Q: What does r²SCAN+rVV10 give for a surface Hf atom (bonded to 5 O, and to O of the adsorbate; 0.9 Å below the adsorbate-free surface's top heavy atom) beside intact adsorbed EtOH on bare monoclinic HfO2(001) (coverage 0.95 per nm²) (remark: the surface is metastable, as it has a lower form; at best metastable, as a reacted form is lower)?
A: The shortest Hf–O bond is 1.99 Å, the longest Hf–O bond length is 2.30 Å and the Hf(surface)-O(adsorbate) bond distance is 2.32 Å.